DFT results

## monoclinic Ca2Cd3Se4Te (space group Cm, No. 8)
r2SCAN+D3(BJ) results
remark: doubtful: it includes the strain energy of another functional's geometry
energy of mixing from Ca5Se4Te and Cd5Se4Te in the I4/m structure: 12.26 meV/atom